DFT results

## (0001)-oriented β-Si₃N₄ with 6.0 NH₂ and 6.0 NH surface species per nm², band of the umbrella of CH3 bonded to N (4 modes per cell) at the reacting site after the step N-H* + HfCp(NMe2)3 → N-Hf(C5H5)(NMe2)2* + HNMe2, cell area 1.5 nm²
DFT (PBEsol) results
remark: not checked against measurements; the product may have lower forms
surface-normal component of the infrared intensity per cell: 1.2 km/mol

## clean Si(111)-2×2 with adatoms, band of the wag of SiH2 bonded to two Si (one mode per cell) at the reacting site after the step Si2H6(g) → Si2H5* + H* (at an adatom and the nearest rest atom (bare Si and bare Si)), cell area 1.5 nm²
DFT (PBEsol) results
remark: not checked against measurements; the product may have lower forms; rough, from few k-points
in-plane IR intensity per cell (x + y): 99 km/mol

## Ge(110) with adsorbed H covering the rest of the surface, band of the bend of GeH bonded to two Ge (the lower in wavenumber of 2 such; one mode per cell) at the reacting site after the step GeH3* → GeH* + H2(g) (at two bonded surface atoms (Ge-GeH3 and Ge-H)), cell area 1.4 nm²
r2SCAN+rVV10 results
remark: not checked against measurements; this method's intensities are noisy on Si and Ge, and weak ones by twofold or more; the product may have lower forms
surface-normal component of the infrared intensity per cell: 0.0 km/mol

## amorphous SiO₂ surface carrying 4.1 × 10¹⁴ OH/cm², band of the bend of OH bonded to Si (mixed with the Si-O stretch of OH bonded to Si; motion of the slab's own bonds; the higher in wavenumber of 2 such; 2 modes per cell) at the reacting site before the step O-H* + O-SiCl3* → (O)2SiCl2* + HCl (earlier: SiCl4 binds at O-H and loses Cl as HCl), cell area 1.5 nm²
rev-vdW-DF2 results
remark: not checked against measurements; one small patch, and a learned potential made the glass
surface-normal component of the infrared intensity per cell: 62 km/mol

## AlN(10-10) with 1 ML NH₂ atop surface Al and 1 ML H atop surface N (one per site), band of the rock of CH3 bonded to N (mixed with the rock of CH3 bonded to C; skeletal bend at N bonded to two C and Hf; the 3rd highest in wavenumber of 3 such; one mode per cell) at the reacting site after the step N-H* + Hf(NEtMe)4 → N-Hf(NEtMe)3* + HNEtMe, cell area 0.9 nm²
r2SCAN+rVV10 results
remark: not checked against measurements; noisy force constants; the product may have lower forms
surface-normal component of the infrared intensity per cell: 4.6 km/mol

## fluorinated wurtzite ZnO(10-10), with 11.9 F per nm², band of the antisymmetric Zn-F stretch of F bonded to two Zn (mixed with the skeletal bend at Zn bonded to two F and two O; skeletal bend at Zn bonded to four F and O; the higher in wavenumber of 2 such; 8 modes per cell), cell area 1.3 nm²
DFT (PBEsol) results
remark: not checked against measurements
surface-normal component of the infrared intensity per cell: 4.8 km/mol

## otherwise H-covered 3C-SiC(001)-2×1, band of the Si-H stretch of SiH bonded to two C and Si (one mode per cell) at the reacting site before the step C2H2(g) → C2H2* (at the two atoms of one dimer (bare Si and bare Si)), cell area 1.5 nm²
DFT (PBEsol) results
remark: not checked against measurements
surface-normal component of the infrared intensity per cell: 5.2 km/mol

## GaN(10-10) with 1 ML NH₂ atop surface Ga and 1 ML H atop surface N (one per site), band of the bend of NH bonded to three Ga (12 modes per cell), cell area 1.0 nm²
DFT (PBEsol) results
remark: not checked against measurements; rough, from few k-points
in-plane IR intensity per cell (x + y): 1700 km/mol

## hydroxylated α-Al₂O₃(0001) (15.3 bridging OH/nm²), band of the bend of OH bonded to two Al (one mode per cell) at the reacting site after the step O-H* + SiH3(NSi2H6) → O-SiH3* + disilazane, cell area 1.4 nm²
rev-vdW-DF2 results
remark: not checked against measurements; the product may have lower forms
surface-normal component of the infrared intensity per cell: 5.0 km/mol